Computed values

At the r2SCAN level, gugiaite (Ca2BeSi2O7) shows a gap slope with pressure of 36.3 meV/GPa, a computed gap slope with log volume of -4.28 eV, a computed least direct gap slope with log volume of -4.64 eV and a hydrostatic bulk modulus of 118 GPa.
According to r2SCAN+rVV10, PbS2 in Pa-3 has a gap slope with pressure of -49.8 meV/GPa, a computed gap slope with log volume of 2.43 eV, a computed least direct gap slope with log volume of 1.52 eV and a hydrostatic bulk modulus of 48.8 GPa.
According to r2SCAN+rVV10, C12H10Cl3N2Sb in P-1 has a gap slope with pressure of -69.1 meV/GPa, a computed gap slope with log volume of 0.90 eV, a computed least direct gap slope with log volume of 0.80 eV and a hydrostatic bulk modulus of 13.1 GPa.
According to r2SCAN+rVV10, ordered Hg0.5Zn0.5Se in R3m has a gap slope with pressure of 33.7 meV/GPa, a computed gap slope with log volume of -1.97 eV, a computed least direct gap slope with log volume of -1.97 eV and a hydrostatic bulk modulus of 58.5 GPa.
According to r2SCAN, shimazakiite-4O (Ca2B2O5) has a gap slope with pressure of 52.2 meV/GPa, a computed gap slope with log volume of -4.71 eV, a computed least direct gap slope with log volume of -4.55 eV and a hydrostatic bulk modulus of 90.3 GPa.
According to r2SCAN, AgCu2PSe4 in I-42m has a gap slope with pressure of 49.7 meV/GPa, a computed gap slope with log volume of -3.26 eV, a computed least direct gap slope with log volume of -3.26 eV and a hydrostatic bulk modulus of 65.5 GPa.
At the r2SCAN+rVV10 level, As2Se3 in Pnma shows a gap slope with pressure of -1.0 meV/GPa, a computed gap slope with log volume of 0.02 eV, a computed least direct gap slope with log volume of 0.75 eV and a hydrostatic bulk modulus of 21.5 GPa. As measured, As2Se3 (amorphous) has a pressure slope of the gap of -76 meV/GPa (298 K, optical gap, hydrostatic) and a bulk modulus of 14.37 GPa (298 K, adiabatic).
At the r2SCAN level, Mg3Al14O24 in Cm shows a gap slope with pressure of 42.4 meV/GPa, a computed gap slope with log volume of -8.52 eV, a computed least direct gap slope with log volume of -8.47 eV and a hydrostatic bulk modulus of 201 GPa.